Computed values

Compound & Symmetry & Case & Theory & Remark & Result \\
\hline
bulk crystalline InF3 & R-3c & etch reaction InF3(s) + CH3OH(g) → InF2(OCH3)(g) + HF(g) & HSE06-D3(BJ)//r²SCAN+rVV10 & only r2SCAN+rVV10 has a lab check's verdict & ΔE_overall per atom removed 3.60 eV \\
CdI2-type hafnium(IV) sulfide & - & interstitial B atom & HSE06 + a hydrogenic model with r²SCAN's band mass & a lower state may be missing; this method missed its lab check & trap level E_t − E_v (+2/+1) 1.74 eV; trap depth E_c − E_t (+2/+1) 0.10 eV; trap level E_t − E_v (+1/0) 1.81 eV; donor ionization energy (+1/0) 0.02 eV \\
atomic S adsorbed on the clean TiN(100) surface & - & θ = 0.86 nm⁻² & vdW-DF2 & a bond of the surface opens & shortest bond from adsorbate S to surface Ti 2.16 angstrom \\
the reaction O2* → 2 O* on Ru(0001) precovered with 1.9 (EtCp) per nm² & - & 1.59 nm² cell & rev-vdW-DF2 & this method missed its lab check on clean surfaces' barriers; any barrier to entering the layer is left out; no saddle, as the path falls straight to the products; the top lies below the separated reactants or products & apparent barrier along the proposed path, referenced to the gas-phase reactant -2.57 eV \\
amorphous InGaZnO4 (cooled at 3 K/ps) & - & O atom (bonded to 1 In, 2 Ga and 1 Zn; 2.91 Å from the defect) at interstitial H (charge -1; as H on metal; nearest metals Zn at 1.8 Å, Zn at 2.0 Å, Ga at 2.0 Å, Ga at 2.8 Å and Zn at 3.1 Å) & HSE06 on r²SCAN geometries & such values missed their lab check; a learned potential made the glass; usually not the lowest form at this charge & ¹⁷O quadrupolar coupling constant C_Q 3.53 MHz \\
SiH3CH3 on the Si-terminated tetragonal MoSi2(112) surface at an initial F coverage of 14.5 atoms/nm² & - & slab cell with a surface area of 1.24 nm² & rev-vdW-DF2 & the surface itself rearranges; the layer has a lower arrangement that the search missed; may include a further rebuilding of the surface & adsorbate net charge from Bader charge analysis 0.03 e; adsorption-induced work function change 0.04 eV; highest harmonic vibrational frequency of the adsorbate 3026 cm^-1 \\
one Br atom on free-standing monolayer h-BN with a four-atom hole (one N and its three neighbours) whose 6 rim atoms are replaced by O & - & - & HSE06-D3(BJ) on r²SCAN+rVV10 geometries & barely checked against measurements; a site away from the opening is lower & binding energy at the most stable site (relative to the free atom, positive if bound) 0.26 eV; energy relative to ½ Br2 (at its deepest site) 0.89 eV; energy relative to an adatom on the pristine sheet (at its deepest site) 0.17 eV \\
MoO2(NH3)(ad) → MoO2(NH2)(ad) + H(ad) on β-Mo2N(001) (Mo/N-terminated) & - & - & harmonic transition-state theory on r²SCAN+rVV10//rev-vdW-DF2 & the same calculation in rev-vdW-DF2 missed its lab check on barriers & lg(k_fwd/s⁻¹) at 200 °C -2.0; lg(k_fwd/s⁻¹) at 300 °C 0.4; lg(k_fwd/s⁻¹) at 400 °C 2.1; log10 of the reverse rate constant in s⁻¹ at 300 °C, per site at unit coverages -2.5 \\
gaseous SnMe3Br & - & name: bromotrimethyltin & r²SCAN-D4//ωB97X-D3(BJ) & not checked against measurements & vertical ionization potential 9.17 eV; adiabatic ionisation potential (AIP) 8.79 eV; adiabatic electron affinity 0.44 eV; vertical photodetachment energy of the anion 1.92 eV \\
O interstitial in amorphous In-Ga-Zn-O (In:Ga:Zn = 1:1:2) & - & - & DD-PBE0 & a learned potential made the glass; not checked against measurements, and a related check on crystals missed & standard deviation over sites of the Fermi level at which charge states 0 and -2 have equal formation energy 0.24 eV; σ[ε(0/-2) − E_V] over sites 0.28 eV \\
tantalum(III) nitride (TaN) & P-6m2, No. 187 & WC prototype, [10-10] tensile loading, all other stresses zero & PBEsol & the same calculation in r2SCAN missed its lab check & ideal tensile strength σ_ideal at the first Cauchy stress maximum 67.1 GPa \\
4H-SiC(0001) with a monolayer of F (one on each outermost Si atom) & - & etch step (*C)3SiF + HF(g) → (*C)2SiF2 + *CH (HF breaking the Si-C back bond), A_cell = 0.98 nm² & transition-state theory on RPBE//r²SCAN+rVV10 & r2SCAN+rVV10 missed its lab check on barriers; on the hexagonally stacked one of this polytype's two terraces & log10 of the forward rate per vacant site (s⁻¹) from the gas at a reactant partial pressure of 1 Torr and 25 °C -52.0; log10 of the forward rate per vacant site (s⁻¹) from the gas at a reactant partial pressure of 1 Torr and 250 °C -28.7; log10 of the forward rate per vacant site (s⁻¹) from the gas at a reactant partial pressure of 1 Torr and 600 °C -16.2 \\